Calculated properties

r2SCAN+rVV10 gives the band of the torsion of OH bonded to Si (one mode per cell) at the reacting site after the step O-H* + SiH3(NiPr2) → O-SiH3* + HNiPr2 on amorphous SiO<sub>2</sub> with a surface OH density of 4.1 nm⁻² (slab model with a cell area of 1.5 nm²) (remark: such values missed their lab check in r2SCAN+rVV10; one small patch, and a learned potential made the glass; the product may have lower forms; less sure, as it couples to atoms that were held) a harmonic wavenumber of 496 cm-1 and a harmonic wavenumber with D in place of H of 363 cm-1.